With r2SCAN, we obtain for the (021) face of Rb2Mg3H8 (C2/m, #12) a surface energy of 0.29 J/m2. Calculations on Li2BaGeSe4 (I-42m, #121) with r²SCAN+rVV10 yield a volume of 25.4 Å³/atom. Calculations on rhombohedral GeTe with r2SCAN yield a net magnetic moment of 0.00 μB/atom. With r²SCAN+rVV10, we obtain for Pb5Bi2S8 (P-3m1, #164) a calculated band gap of 0.74 eV. Calculations on BeZnSi2P4 (I-4, #82) with a photovoltaic cell's simulation (drift-diffusion, with HSE06's gap and AMSET on r²SCAN's bands) yield a cell efficiency under the lamp of 8.7 %, a fill factor under the lamp of 76 %, a short-circuit current per watt under the lamp of 140 mA/W and an open-circuit voltage under the lamp of 0.82 V. Calculations on Ti7W6O30 (P3, #143) with r2SCAN yield a density of 6.01 g/cm³, an energy above competing phases of 74 meV/atom, a cohesive energy of 6.58 eV/atom and a states at Fermi level of 0.22 per eV per atom. Calculations on the (111) face of Sc6Ni2Pd (Immm, #71) (no spin) with r2SCAN yield a work function of 3.59 eV. Calculations on the (101) surface of MnFeSn4 (I422) with r2SCAN yield a surface energy of 0.71 J/m2. Calculations on quadruple perovskite BiCu3Mn4O12 with r2SCAN yield a volume of 9.6 Å³/atom. With r2SCAN, we obtain for Fe3Zn (Cmmm, #65) (remark: the magnetic order is undecided) a net magnetic moment of 0.00 μB/atom. With r2SCAN, we obtain for Mn5Ga8 (R3m) a volume of 15.3 Å³/atom. With r2SCAN, we obtain for Na2Zn2Si2O7 (C2221, #20) a formation energy of -2.41 eV/atom. With HSE06, we obtain for Rb2LiPS4 (Fddd, #70) a calculated least direct gap of 3.98 eV. Calculations on the (001) face of NdFeO3 perovskite with r²SCAN+U yield a surface energy of 1.42 J/m2. Calculations on the (110) face of LaRh2B2C (I4/mmm, #139) with r2SCAN yield a work function of 3.51 eV. Calculations on CsAlO2 (Fd-3m) with r2SCAN yield a formation energy of -2.77 eV/atom.